Calculations on a surface N atom (bonded to 3 Si; 2.0 Å below the adsorbate-free surface's top heavy atom; N-Si 1.74 to 1.78 Å; one of 2 alike) beside reacted InMe3 (split into CH3In (on N) and 2 × CH3 (on Si)) on bare β-Si3N4(10-10) (coverage 0.76 per nm²) with PBEsol ΔSCF on r²SCAN+rVV10 geometries (remark: its lab check passed, but had no case like this; other products may be lower) yield a BE(N 1s) relative to E_vac of the surface prior to adsorption (single-line experimental calibration) of 403.53 eV and a N 1s CLS relative to the substrate component of -0.13 eV. With HSE06 ΔSCF on r²SCAN+rVV10 geometries, we obtain for a surface N atom (bonded to 3 Al, and to Si of the adsorbate; 0.1 Å above the adsorbate-free surface's top heavy atom) beside intact adsorbed SiH2I2 on pristine AlN (10-10) facet (surface coverage 1.08 nm⁻²) (remark: its lab check passed, but had no case like this; at best metastable, as a reacted form is lower) a BE(N 1s) relative to E_vac of the surface prior to adsorption (single-line experimental calibration) of 402.16 eV and a N 1s CLS relative to the substrate component of 1.04 eV. Calculations on an N atom (bonded to 2 C and Si) of intact adsorbed SiH3(NiPr2) on fluorinated monoclinic HfO2(-111) surface (18.3 F/nm²) (surface coverage 0.76 nm⁻²) with r²SCAN ΔSCF on r²SCAN+rVV10 geometries (remark: its lab check passed, but had no case like this; the surface is metastable, as it has a lower form; a bond of the surface opens) yield a BE(N 1s) relative to E_vac of the surface prior to adsorption (single-line experimental calibration) of 403.85 eV. With HSE06 ΔSCF on r²SCAN+rVV10 geometries, we obtain for an N atom (bonded to 2 C, and to Ti of the surface) of intact adsorbed pyridine on fluorinated (101) surface of anatase TiO2 carrying 5.2 terminal (singly bonded) and 5.2 bridging F per nm² (surface coverage 0.86 nm⁻²) (remark: its lab check passed, but had no case like this) a BE(N 1s) relative to E_vac of the surface prior to adsorption (single-line experimental calibration) of 406.22 eV.